Computed values

## Cu at a (10-13)[1-210] STGB in hcp Ru, substituting for Ru, 4.5 solute atoms per nm²
LAK + Landauer transport results
remark: the same calculation in r2SCAN missed its lab check on pure metals' clean boundaries; may not be converged
specific resistance added to the clean boundary's: 0.176 fΩ m²
specific resistance: 0.494 fΩ m²
mean electron reflection probability: 46.6 %
Landauer conductance per area: 0.9431 ×10¹⁵ S/m²

## Co in the Σ = 5 (210) symmetric tilt boundary of fcc Cu, tilt axis [001], substituting for Cu, 1.17 solute atoms per nm²
PBEsol + Landauer transport results
remark: the same calculation in r2SCAN missed its lab check on pure metals' clean boundaries; the solute hardly binds there; the solute's site lies off the boundary plane; the functionals differ widely on the added resistance; what a magnetic solute adds depends strongly on the functional; may not be converged
specific resistance added to the clean boundary's: 0.115 fΩ m²
specific resistance: 0.255 fΩ m²
mean electron reflection probability: 22.8 %
Landauer conductance per area: 0.8950 ×10¹⁵ S/m²

## Cu at the Σ3 (111)[1-10] symmetric tilt grain boundary in bcc Mo, substituting for Mo, 5.82 solute atoms per nm²
r2SCAN + Landauer transport results
remark: this method missed its lab check on pure metals' clean boundaries; may not be converged
specific resistance added to the clean boundary's: -0.156 fΩ m²
specific resistance: 0.630 fΩ m²
mean electron reflection probability: 43.3 %
Landauer conductance per area: 0.6874 ×10¹⁵ S/m²